Computed values

## Cd₂RbCsBr₆(101̄7) surface (R32)
r²SCAN+rVV10 results
remark: perhaps lowered by a distortion
surface energy: 0.3 J/m²

## GaIrW(111) surface (F4̄3m)
DFT-r2SCAN results
surface energy: 2.3 J/m²

## BaAg2S2 (Pnma), (210) surface
r²SCAN+rVV10 results
surface energy: 0.7 J/m²

## HfTiNb2 (F-43m), (310) surface
DFT-PBEsol results
surface energy: 2.1 J/m²